DFT results

Within r2SCAN meta-GGA, Al1 Li5 Ni4 O12 Ti2 (space group C2) is found to have a shear modulus of elasticity of 104 GPa and an elastic modulus of 257 GPa.

As2 Ca1 Zn2 (space group P-3m1) was studied in r2SCAN meta-GGA, where its shear modulus of elasticity equals 41 GPa and its elastic modulus equals 102 GPa.

Co4 Ga1 Ni8 (space group C2/m) was studied in r2SCAN meta-GGA, where its shear modulus of elasticity equals 96 GPa and its elastic modulus equals 251 GPa.

Measurements on DyTaO4 (phase not stated) find a Young's modulus of 135.45 GPa. M'-dysprosium orthotantalate was studied in r2SCAN meta-GGA, where its shear modulus of elasticity equals 79 GPa and its elastic modulus equals 204 GPa.

Within r2SCAN+U, AlVO4 (aluminum orthovanadate) (space group Cmcm) is found to have a shear modulus of elasticity of 76 GPa and an elastic modulus of 188 GPa.

Ca1 O2 Zn1 (space group R-3m) was studied in r2SCAN meta-GGA, where its shear modulus of elasticity equals 42 GPa and its elastic modulus equals 114 GPa.

Within r2SCAN meta-GGA, SnGeTe2 (space group Cm) is found to have a shear modulus of elasticity of 21 GPa and an elastic modulus of 50 GPa.

Within r2SCAN+rVV10, Cd1 I6 Sn2 (space group R-3) is found to have a shear modulus of elasticity of 8 GPa and an elastic modulus of 20 GPa.